First-principles data

Task: estimate the SevenNet-0 (machine-learned potential) result for C11b niobium disilicide (remark: without LO-TO splitting).
Answer: highest-frequency Γ mode without LO–TO splitting 261 cm-1

Task: estimate the PET-OMAD-S (machine-learned potential) result for Ta2ZnSn (Pmmm) (+1.6% biaxial strain in the (001) plane) (remark: without LO-TO splitting).
Answer: highest-frequency Γ mode without LO–TO splitting 195 cm-1